DFT results

Crystal & Case & Theory & Remark & Thermochemical threshold energy at 0 K [eV] \\
\hline
polar dissociation of an isolated RuCl₃(OH) molecule to RuCl₃⁺ and OH⁻ by electron impact & - & r2SCAN-D4//ωB97X-D3(BJ) & not checked against measurements & 10.28 \\
the gas-phase ion-pair formation e⁻ + n-C5H12 → CH3CH2CHCH2CH3⁺ + H⁻ + e⁻ & parent molecule: pentane & PBE0-D3(BJ)//ωB97X-D3(BJ) & not checked against measurements & 10.51 \\
dissociative electron capture by gaseous RuOI$_{2}$ to give RuI$_{2}$⁻ and atomic oxygen & - & r2SCAN-D4//ωB97X-D3(BJ) & not checked against measurements; a ground state's spin is unsure & 2.03 \\
Cl⁻ + ZrCl$_{2}$(O$_{2}$CH)⁺ ion-pair channel of gas-phase ZrCl$_{3}$(O$_{2}$CH) under electron impact & - & ωB97M-V//ωB97X-D3(BJ) & not checked against measurements & 8.14 \\
gas-phase dissociative ionization e⁻ + Ta(NEt)Br3 → Ta(NEt)Br2 + Br⁺ + 2 e⁻ & - & r2SCAN-D4//ωB97X-D3(BJ) & not checked against measurements & 16.12 \\
gas-phase ion-pair formation e⁻ + TaMeCl2 → TaMeCl⁺ + Cl⁻ + e⁻ & - & B2GP-PLYP-D3(BJ)//ωB97X-D3(BJ) & not checked against measurements; a ground state's spin is unsure & 8.58 \\
gas-phase SnCl$_{3}$⁺ production via e⁻ + SnCl$_{3}$(OSiH$_{3}$) → SnCl$_{3}$⁺ + SiH$_{3}$O + 2e⁻ & - & PBE0-D3(BJ)//ωB97X-D3(BJ) & not checked against measurements & 12.29 \\
process e⁻ + SiF$_{2}$(NCO) → SiF$_{2}$⁻ + NCO (DEA, gas phase) & - & PBE0-D3(BJ)//ωB97X-D3(BJ) & not checked against measurements & 2.68 \\
H⁺ + OH⁻ ion-pair channel of gas-phase H$_{2}$O under electron impact & - & r2SCAN-D4//ωB97X-D3(BJ) & not checked against measurements & 16.86 \\
the gas-phase dissociative electron attachment e⁻ + InMe2(Me-amd) → InMe2⁻ + Me-amd & Me-amd: N,N'-dimethylacetamidinato & ωB97M-V//ωB97X-D3(BJ) & not checked against measurements & 2.41 \\
production of PF$_{3}$⁻ plus IrH(PF$_{3}$)$_{3}$ by dissociative attachment of a free electron to vapor-phase IrH(PF$_{3}$)$_{4}$ & - & PBE0-D3(BJ)//ωB97X-D3(BJ) & not checked against measurements & 2.16 \\
the gas-phase ion-pair formation e⁻ + SnMe3(OH) → SnMe3⁺ + OH⁻ + e⁻ & - & ωB97M-V//ωB97X-D3(BJ) & not checked against measurements & 8.68 \\